Compound, Symmetry, Functional, States at the Fermi level [per eV per atom]
In15GaSn4, P4/mmm, r²SCAN, 0.38
intermetallic Sc8Ag2In, C2/m, r²SCAN, 0.75
intermetallic Mg2Pd3Zn3, Pmmm, r²SCAN, 0.32
barium tantalum sulfide BaTaS3, Pm-3m, r²SCAN, 0.25